Calculated properties

Calculations on BeCu₂GeS₄ (space group I-4) ((001)-plane biaxial strain: -0.5%) with PET-OMat-S+D3(BJ) (machine-learned potential) yield an energy relative to the unstrained structure of 0.306 meV atom⁻¹ and an average in-plane stress (tensile positive) of -0.591 GPa.
Calculations on AlBAs₂ (space group R3m) with PBEsol yield an E_f of -0.01 eV per atom.
With PET-OMAD-S (machine-learned potential), we obtain for SnSi₅N₈ (space group I-4) a lowest Γ-point phonon frequency excluding acoustic modes (imaginary reported as negative) of 133.6 cm^-1.
With r2SCAN+SOC, we obtain for Er₂NO (space group R-3m) (remark: not the ground state) an electronic density of states near the Fermi level (within about 0.2 eV) of 0.766 states/eV per atom, a max. atomic spin moment ms of 2.715 μ_B and a maximum absolute site-resolved orbital moment m_orb of 0.964 μ_B.